| Crystal | Space group | Case | Theory | Result |
|---|---|---|---|---|
| O8RuTi2Zr | No. 71 | - | SevenNet-0 (machine-learned potential) | bulk modulus 202 GPa |
| NbS4Sb | No. 156 | - | PBE+D3(BJ) | lattice constant a 3.498 Å; lattice constant c 11.72 Å |
| NiSe2Zn | No. 166 | In at the Zn position (In(Zn)), -1.6% (0001) biaxial strain ({111} of the parent cubic lattice), 1 out of 7 replaced | PBE | density of states within about 0.4 eV of the Fermi level 0.595 states/eV per atom |
| hexagonal delafossite CuO2Sc | - | (11-20) surface, t_film = 8.0 Å | PBEsol | electron affinity 2.08 eV |